First-principles data

* stannite Cu2HgSiTe4 (I-42m), Zn substituting for Hg, 1 in 5: DFT-r2SCAN substitutional energy -0.61 eV
* gurimite (barium orthovanadate), Y incorporated on the vanadium sublattice (Y_V), on 1 of 4 sublattice sites: DFT-HSE06 substitutional energy 4.24 eV
* orthorhombic Pt2Nb (Immm, #71), Pb incorporated on the Nb sublattice (Pb_Nb), on 1 of 9 sublattice sites: optB88-vdW (remark: doubtful: it includes the strain energy of another functional's geometry) substitutional energy 3.73 eV
* orthorhombic zinc silicon nitride, In incorporated on the Si sublattice (In_Si), on 1 of 8 sublattice sites: MACE-MPA-0 (machine-learned potential) substitutional energy 4.55 eV
* monoclinic Ca5Sr2Ba5 (C2/m, #12), La incorporated on the Sr sublattice (La_Sr), on 1 of 6 sublattice sites: DFT-r2SCAN substitutional energy 0.49 eV
* trigonal Ni3PtSi5 (P3m1, #156), In incorporated on the Si sublattice (In_Si) (site 5 of 5), on 1 of 20 sublattice sites: DFT-PBEsol substitutional energy 1.58 eV
* Mg4Pt2InAl (P-6m2), Cd substituting for In, 1 in 4: r2SCAN+SOC substitutional energy 0.63 eV
* hexagonal Ti3AlC2 (titanium aluminum carbide 312) (P63/mmc, #194), Sb incorporated on the Ti sublattice (Sb_Ti) (3-fold site), on 1 of 24 sublattice sites: r2SCAN+rVV10 (remark: doubtful: it includes the strain energy of another functional's geometry) substitutional energy 4.75 eV
* tetragonal ordered TaW0.5Mo1.5N2 (P4mm, #99), O incorporated on the N sublattice (O_N) (site 2 of 4), on 1 of 16 sublattice sites: DFT-r2SCAN substitutional energy -0.71 eV
* triclinic PbK2SeTe (P-1, #2), Ge incorporated on the Pb sublattice (Ge_Pb), on 1 of 6 sublattice sites: DFT-r2SCAN substitutional energy 0.57 eV
* tetragonal Zn2Au2La (I4/mmm, #139), In incorporated on the Zn sublattice (In_Zn), on 1 of 10 sublattice sites: DFT-HSE06 substitutional energy -0.11 eV
* tetragonal Pd2Mo (I4/mmm, #139), In incorporated on the Pd sublattice (In_Pd), on 1 of 18 sublattice sites: DFT-PBEsol substitutional energy 0.03 eV
* trigonal ordered Rb1.5Na0.5MoO4 (P-3m1, #164), Ta incorporated on the Mo sublattice (Ta_Mo), on 1 of 6 sublattice sites: rVV10 (remark: doubtful: it includes the strain energy of another functional's geometry) substitutional energy 0.83 eV
* NiAg11Sn4 (Pmm2), Bi substituting for Sn (site 1 of 4), 1 in 8: DFT (LDA) (remark: doubtful: it includes the strain energy of another functional's geometry) substitutional energy 0.45 eV
* monoclinic SnGe4Si7 (Cm, #8), In incorporated on the Ge sublattice (In_Ge) (site 3 of 4), on 1 of 12 sublattice sites: AM05 (remark: doubtful: it includes the strain energy of another functional's geometry) substitutional energy 0.89 eV
* tetragonal PtV7 (I4/mmm, #139), W incorporated on the vanadium sublattice (W_V) (next to 4 Pt and 10 V), on 1 of 28 sublattice sites: BEEF-vdW (remark: doubtful: it includes the strain energy of another functional's geometry) substitutional energy 0.18 eV